optB88-vdW//rev-vdW-DF2 gives the reaction Mo(N(CH3)2)* → Mo* + N(CH3)2* on Mo(110) precovered with 10.7 O per nm² (slab area 1.12 × 10⁻¹⁴ cm² per cell) (remark: this method puts whole depositions too far uphill; the layer rearranges into a higher form than its reference, and a lower one may exist; the layer has a lower arrangement that the search missed) a ΔE$_{rxn}$ (species adsorbed separately) of 0.29 eV.

RPBE//rev-vdW-DF2 gives H atom transfer from adsorbed AlHBr to the Al-terminated Al$_{3}$Ta(110) surface, leaving AlBr* (remark: this method puts whole depositions too far uphill; the surface itself rearranges) a ΔE$_{rxn}$ (species adsorbed separately) of 0.66 eV.

RPBE//rev-vdW-DF2 gives the elementary step acac* + CH$_{3}$CH$_{2}$OH* -> Hacac* + CH$_{3}$CH$_{2}$O* on the Rh(111) surface (Hacac: acetylacetone (enol), acac: acetylacetonate) (remark: not checked against measurements) a ΔE$_{rxn}$ (species adsorbed separately) of 0.04 eV.

r²SCAN+rVV10 gives the reaction Ru(tmm)(CO)3 → C7H5O3Ru* + H* (by C-H scission; Ru(tmm)(CO)3 = tricarbonyl(trimethylenemethane)ruthenium) at a full inhibitor layer of acetylacetone (enol) (bound by Hacac → C5H7O2* + ½ H2; 2.7 per nm²) on Co (0001), bare (1.47 nm² of surface per supercell) (remark: not checked against measurements; the inhibitors move aside, over an unknown barrier) an energy change of reaction from isolated reactants to adsorbed products of 1.13 eV.

optB88-vdW//rev-vdW-DF2 predicts that WOF$_{4}$* → WOF$_{3}$* + F* on W(110) (remark: this method puts whole depositions too far uphill) has a ΔE$_{rxn}$ (species adsorbed separately) of -0.76 eV.

optB88-vdW//rev-vdW-DF2 predicts that the reaction cyclo[CCHCHCHCH]* → cyclo[CCCHCHCH]* + H* on Al/Rh-terminated RhAl(110) (remark: not checked against measurements) has a ΔE$_{rxn}$ (species adsorbed separately) of -0.07 eV.

HSE06-D3(BJ)//r²SCAN+rVV10 gives the etch step (*Si)2SiCl2 + Cl(g) → (*Si)SiCl3 + *Si• (Cl• breaking the Si-Si back bond; once the site has reacted with 1 Cl2) on Si(111) with one Cl bonded to every outermost Si atom (periodic surface cell, 1.15 nm² in area) (remark: not checked against measurements; an adsorbed atom starts beneath the surface; includes the strain of a crowded layer; its electronic state is in doubt; other bonds change too; without the halogen atom's spin-orbit coupling) an energy of the product relative to the separated reactants of -2.27 eV.

RPBE//rev-vdW-DF2 gives the reaction Ta(NH2)F2* → Ta(NH2)F* + F* on N-terminated ε-TaN(10-11) (remark: this method puts whole depositions too far uphill) a ΔE$_{rxn}$ (species adsorbed separately) of -0.47 eV.

optB88-vdW//r²SCAN+rVV10 gives the reaction Ru(tmm)(CO)3 → Ru(tmm)(CO)2* + CO (Ru(tmm)(CO)3 = tricarbonyl(trimethylenemethane)ruthenium) at a full inhibitor layer of trimethoxy(propyl)silane (bound by Si(nPr)(OMe)3 + H* → SiC5H13O2* + CH4O; 2.8 per nm²), less one molecule per cell, on amorphous SiO2 with 4.1 OH per nm² (1.45 nm² cell) (remark: not checked against measurements; one patch of a glass that a learned potential made; the slab has a lower form) an energy change of reaction from isolated reactants to adsorbed products of 0.45 eV.

r²SCAN+rVV10//rev-vdW-DF2 predicts that CH$_{3}$C(CH)CH* → CH$_{3}$CCH* + CH* on Al/Ir-terminated IrAl(110) (remark: not checked against measurements) has a ΔE$_{rxn}$ (species adsorbed separately) of -0.11 eV.

r²SCAN+rVV10 predicts that the reaction As (second layer) + Si (top layer) → As (top layer) + Si (second layer) (direct exchange between the top two layers; the two bonded atoms swap places directly, with no adatom or vacancy to help) on clean Si(001)-2×1 with +1.5% in-plane biaxial strain (slab model with a 2.44 nm² lateral cell) (remark: not checked against measurements; a bare dimer is flat rather than buckled in some state; on this stretched face a flat dimer may be lower) has a reaction energy of -0.92 eV.

r²SCAN+rVV10//rev-vdW-DF2 gives CH$_{2}$C(CH$_{2}$)NH$_{2}$* → CH$_{2}$C(CH$_{2}$)NH* + H* on Cu(111) (remark: not checked against measurements) a ΔE$_{rxn}$ (species adsorbed separately) of 0.45 eV.

r²SCAN+rVV10 gives the reaction Si-O + NH3 → Si-NH2 + H-O of one molecule with one Si-O bond in amorphous Si4O5N2 (at one 1.65 Å bond picked for a low transition state, with the attacked Si bonded to 2 O and 2 N, and the leaving O to 2 Si at an angle of 91° to the bond) (remark: this method missed its lab check on reaction energies; a learned potential made the glass) a reaction energy ΔE referenced to the isolated molecule and the bare glass, negative if favorable of -0.46 eV.

optB88-vdW//rev-vdW-DF2 gives the reaction NO* → N* + O* on Al-terminated γ-TiAl(110) (remark: not checked against measurements) a ΔE$_{rxn}$ (species adsorbed separately) of -3.78 eV.

rev-vdW-DF2 predicts that CH$_{3}$C(CH)OH* → CH$_{2}$C(CH)OH* + H* on Ru(0001) (remark: not checked against measurements) has a ΔE$_{rxn}$ (species adsorbed separately) of -0.19 eV.

optB88-vdW//rev-vdW-DF2 gives the reaction CCHCH2CCCH2CHC* → CCHCH2CCCHCHC* + H* on Ir(211) (remark: not checked against measurements) a ΔE$_{rxn}$ (species adsorbed separately) of -0.62 eV.

optB88-vdW//rev-vdW-DF2 predicts that the reaction CO* → C* + O* on Al-terminated θ-CuAl2(001) (remark: not checked against measurements) has a ΔE$_{rxn}$ (species adsorbed separately) of -2.22 eV.

RPBE//rev-vdW-DF2 gives the reaction SiHF2* → SiHF* + F* on Si-terminated C49-TiSi2(021) (axes a < c < b) (remark: not checked against measurements) a ΔE$_{rxn}$ (species adsorbed separately) of 0.12 eV.

rev-vdW-DF2//r²SCAN+rVV10 predicts that the etch step (*NH)2(*O)Si(OH) + HF(g) → (*NH)2(*O)SiF + H2O(g) (HF replacing OH, with a neighbouring group of the surface as the proton's relay) on amorphous Si$_{2}$N$_{2}$O surface bearing 1.7 NH$_{2}$ groups, 3.4 OH groups and 3.4 NH groups per square nanometer (at the Si atom initially bonded to two O (1.62, 1.66 Å) and two N (1.70, 1.73 Å), 1.62 Å bond cleaved, 1.18 nm² surface cell) (remark: not checked against measurements; its edge-sharing tetrahedra may be unusually reactive; one patch of a glass that a learned potential made; one site of one small amorphous model; the surface is metastable, as it has a lower form) has an E$_{rxn}$ (non-interacting products minus non-interacting reactants) of -0.25 eV.

PBE0-D3(BJ) on r²SCAN+rVV10 geometries gives the reaction Si-H + HBr → Si-Br + H2 of one molecule with one Si-H bond in a-SiN:H ([H] = 20 at.%, cell composition Si$_{44}$N$_{62}$H$_{26}$) (H bound to 1 Si is displaced from Si with 1 H and 3 N ligands, at a single representative 1.47 Å bond) (remark: the same calculation in r2SCAN+rVV10 missed its lab check on reaction energies; the glass is a bond-switching model) an energy of reaction (referenced to the free gas and pristine glass, with the byproduct desorbed to the gas phase, negative when favorable) of 0.19 eV.

rev-vdW-DF2 predicts that SiClCH₃* decomposition to CH₃* + SiCl* on an Si-terminated IrSi(011) slab with axes labelled so that b < a < c (remark: not checked against measurements) has a ΔE$_{rxn}$ (species adsorbed separately) of 0.14 eV.

HSE06-D3(BJ)//r²SCAN+rVV10 gives the reaction Hf(NMe2)4 → HfC8H24N4(H)* (in which the surface's O-H bond parts, with what it took from the surface in brackets; Hf(NMe2)4 = tetrakis(dimethylamido)hafnium) at a full inhibitor layer of trimethoxy(phenyl)silane (bound by SiPh(OMe)3 + H* → SiC8H11O2* + CH4O; 2.5 per nm²), less one molecule per cell, on amorphous HfO2 with 6.7 OH per nm² (1.19 nm² cell) (remark: not checked against measurements; a product has no bond to the surface, and might desorb; one patch of a glass that a learned potential made; the reference layer relaxed to a lower form) an energy change of reaction from isolated reactants to adsorbed products of -0.47 eV.

r²SCAN+rVV10 predicts that the reaction Ru(tmm)(CO)3 → Ru(tmm)(CO)2* + CO (Ru(tmm)(CO)3 = tricarbonyl(trimethylenemethane)ruthenium) at a full inhibitor layer of butanethiol (bound by BuSH + OH* → C4H9S* + H2O; 3.1 per nm²), less one molecule per cell, on amorphous Ta$_{2}$O$_{5}$ surface with an OH density of 4.7 nm⁻² (1.27 nm² of surface per supercell) (remark: not checked against measurements; one patch of a glass that a learned potential made; the slab has a lower form) has an energy change of reaction from isolated reactants to adsorbed products of 0.71 eV and a reaction energy to the fully separated products, referenced to the separated reactants of 1.00 eV.

r²SCAN+rVV10 predicts that the reaction O-H* + HfCp2Cl2 → O-Hf(C5H5)Cl2* + CpH (HfCp2Cl2 = dichlorobis(cyclopentadienyl)hafnium) on β-Si3N4(0001) with 6.0 OH and 6.0 NH per nm² (1.50 nm² cell) (remark: not checked against measurements; the slab has a lower form) has an energy change of reaction from isolated reactants to adsorbed products of -0.61 eV, a reaction energy to the fully separated products, referenced to the separated reactants of -0.45 eV and an energy required to desorb the gaseous product of 0.16 eV.